Calculated properties

When Na$_{2}$MnAlH$_{6}$ (space group Fm$\bar{3}$m) is calculated with r2SCAN, the net magnetization is 0.00 μ_B/atom.
We ran r2SCAN on TaV$_{2}$In (space group P6$_{3}$/mmc) and found that its net magnetization is 0.00 μ_B/atom.
We ran r2SCAN+rVV10 on bismuth(III) selenide (Bi$_{2}$Se$_{3}$) (space group P2$_{1}$/m) and found that its net magnetization is 0.00 μ_B/atom.
We ran r2SCAN on ThMn$_{2}$AlGe (space group I4mm) and found that its net magnetization is 0.00 μ_B/atom.
When CsAgCuF$_{5}$ (space group C2/c) is calculated with r2SCAN+U+rVV10, the net magnetization is 0.00 μ_B/atom.
When YMoSe$_{3}$ (space group P4/mmm) is calculated with r2SCAN+rVV10, the net magnetization is 0.00 μ_B/atom.
We ran r2SCAN on BaMnTaN$_{3}$ (space group C2/c) and found that its net magnetization is 0.00 μ_B/atom.
We ran r2SCAN+rVV10 on Zn$_{2}$AuSbO$_{6}$ (space group Cccm) and found that its net magnetization is 0.00 μ_B/atom.
When InTa$_{2}$N$_{2}$ (space group Amm2) is calculated with r2SCAN, the net magnetization is 0.00 μ_B/atom.
We ran r2SCAN on Sr$_{5}$Ru$_{3}$ (space group Pmmm) and found that its net magnetization is 0.00 μ_B/atom.
We ran r2SCAN on GdCo$_{3}$B$_{2}$ (space group P6/mmm) (remark: the magnetic order is undecided) and found that its net magnetization is 0.00 μ_B/atom. As measured, GdCo3B2 (P6/mmm) has a saturation moment per atom of 1.07 μB.
When GaZr$_{3}$N$_{5}$ (space group Pbam) is calculated with r2SCAN, the net magnetization is 0.00 μ_B/atom.
We ran r2SCAN+rVV10 on InMo$_{2}$N$_{3}$ (space group P$\bar{6}$m2) and found that its net magnetization is 0.00 μ_B/atom.
When hexagonal Laves phase TiFe$_{2}$ is calculated with r2SCAN, the net magnetization is 1.14 μ_B/atom.
When TiMnRu$_{2}$Si$_{2}$ (space group P$\bar{3}$m1) is calculated with PBEsol, the net magnetization is 0.00 μ_B/atom.
We ran r2SCAN+rVV10 on Sn$_{2}$NbTe$_{6}$ (space group P6$_{3}$/mmc) (remark: the magnetic order is undecided) and found that its net magnetization is 0.10 μ_B/atom.